Simulation summary

When Fe₄NiAl₈ (R3̄m) is calculated with r²SCAN, the formation energy is -0.21 eV/atom.
When LaCd₃P₃ (P6₃/mmc) is calculated with r²SCAN, the formation energy is -0.68 eV/atom.
When IrSbTe (P2₁3) (without spin polarization) is calculated with GGA-PBE, the formation energy is -0.39 eV/atom.
We ran r²SCAN on Ca₅Mg₄In (P4/m) and found that its formation energy is -0.19 eV/atom.
When LiCa₂FeN₂ (P4₂/mcm) is calculated with r²SCAN, the formation energy is -0.72 eV/atom.
When LaAgOSe (P4/nmm) is calculated with r²SCAN+D4, the formation energy is -2.25 eV/atom.
We ran r²SCAN+rVV10 on Ca2ScInS4 (Cmmm) and found that its formation energy is -1.96 eV/atom.
As measured, NaAlSi3O8 (analbite, P-1) has a formation enthalpy of -3924.2 kJ/mol (298.15 K). When NaAlSi₃O₈ (P4̄) is calculated with r²SCAN, the formation energy is -2.98 eV/atom.
When CdF₂·2H₂O (C2/m) is calculated with r²SCAN+D4, the formation energy is -1.53 eV/atom.
We ran r²SCAN on KLuF₄ (Pmn2₁) and found that its formation energy is -3.92 eV/atom.
When MnRh₃Si₂ (P2₁/m) is calculated with r²SCAN, the formation energy is -0.78 eV/atom.
When KYTa₂O₇ (I4̄m2) is calculated with HSE06, the formation energy is -3.04 eV/atom.
When GdCd₄O(BO₃)₃ (Cm) is calculated with GGA-PBE, the formation energy is -2.00 eV/atom.
When Ca₃Ni₅Ga (C2/c) is calculated with r²SCAN, the formation energy is -0.23 eV/atom.
When LuU₂O₆ (Immm) is calculated with r²SCAN, the formation energy is -3.72 eV/atom.
We ran r²SCAN on Mn2FeS3 (P6322) and found that its formation energy is -0.86 eV/atom.
When SrPa₂O₆ (P4/mmm) is calculated with r²SCAN, the formation energy is -3.74 eV/atom.
We ran r²SCAN on SrPt (Pnma) and found that its formation energy is -0.86 eV/atom.
We ran HSEsol on KZnSb (P63/mmc) and found that its formation energy is -0.47 eV/atom.
In experiments on NaTe (phase not stated), the formation enthalpy is -41.4 kcal/mol (298 K). We ran r²SCAN+rVV10 on Na2Te2 (P63/mmc) and found that its formation energy is -0.84 eV/atom.
When Cu2WO6 (P42/mnm) is calculated with r²SCAN, the formation energy is -1.27 eV/atom.
We ran r²SCAN+D4 on C₄O₂S₄ (P2₁/c) and found that its formation energy is -0.14 eV/atom.
We ran r²SCAN on NaSc₂Ti₂O₄ (P3̄m1) and found that its formation energy is -2.72 eV/atom.
When Hf2NbV3Al3 (R-3m) is calculated with r²SCAN, the formation energy is -0.28 eV/atom.
When K₂Sn₂O₃ (I2₁3) is calculated with HSE06, the formation energy is -1.43 eV/atom.
When KTe₃ (Cmcm) is calculated with rev-vdW-DF2, the formation energy is -0.38 eV/atom.
We ran PBE+U on LiMgVF₇ (C2) and found that its formation energy is -3.34 eV/atom.
When LaOI (P4/nmm) is calculated with r²SCAN+D3, the formation energy is -3.10 eV/atom.
When Eu₂CoSi₂O₇ (P4̄2₁m) is calculated with r²SCANh, the formation energy is -2.95 eV/atom.
When Sr (Im-3m) is calculated with r²SCAN, the formation energy is 0.02 eV/atom.
We ran r²SCAN on Be₄Al₅Mo₃O₁₆ (Pm) and found that its formation energy is -2.77 eV/atom.
When Mn3FeO4 (P222) is calculated with r²SCAN+U, the formation energy is -1.81 eV/atom.